DFT results

| compound | space group | theory | remark | formation energy per atom [eV per atom] |
|---|---|---|---|---|
| TaPbGe$_{2}$ | P$\bar{4}$m2 | rSCAN | doubtful: it includes the strain energy of another functional's geometry | 0.63 |